Simulation summary

r²SCAN+rVV10 run on bare Ni(111) surface, Cl atom (in ClMoO2; bonded to Mo) of reacted MoO2Cl2 (split into ClMoO2 (on Ni) and Cl (on Ni)), adsorbed at an areal density of 1.20/nm² (remark: other products may be lower) finished: bonded Cl–Mo distance = 2.27 Å, vertical distance above the highest heavy atom of the adsorbate-free surface = 3.5 Å